{"compound": "GaCrS3", "space_group": "C2/c, #15", "method": "DFT-r2SCAN", "electron effective mass m* [m₀]": 3.00}
{"compound": "Ba2Be2O(BO3)2", "space_group": "P-6c2, #188", "method": "DFT-r2SCAN", "electron effective mass m* [m₀]": 0.56}